Computed values

With PET-OMat-S (machine-learned potential), we obtain for SnGeSi14C4 (Pm, no. 6) an E_form of 0.31 eV/atom.
Calculations on Na2Li2ZrS4 (C2/m, no. 12) with hybrid DFT (HSE06) yield an E_form of -1.52 eV/atom.
Calculations on MgCd3S3Se (P3m1, no. 156) with DFT-LDA (remark: doubtful: it includes the strain energy of another functional's geometry) yield an E_form of -0.80 eV/atom.
Calculations on Ti6V6Mn2Cu (Fmmm, no. 69) with PET-OMat-S (machine-learned potential) yield an E_form of -0.07 eV/atom.
Calculations on PdAu2In (I-4m2, no. 119) with DFT (PBEsol) yield an E_form of -0.29 eV/atom.
Calculations on Ga2SiSe (I-42d, no. 122) with DFT (PBEsol) yield an E_form of -0.22 eV/atom.
Calculations on AgCu (R-3m) with vdW-DF-cx (remark: doubtful: it includes the strain energy of another functional's geometry) yield an E_form of 0.09 eV/atom.
Calculations on Sr2Cu (I4/mmm, no. 139) with PET-OMAD-S (machine-learned potential) yield an E_form of 0.05 eV/atom.